Calculated properties

B4 Hf1 Sc1 [Immm] by GGA-PBEsol -> mixing enthalpy with respect to P6/mmm HfB₂ and P6/mmm ScB₂ -18.55 meV/atom, VRH Poisson's ratio 0.122, polycrystalline longitudinal sound velocity 8.535 km/s, transverse elastic wave velocity in the polycrystal 5.598 km/s, Debye temperature derived from elastic moduli 854.1 K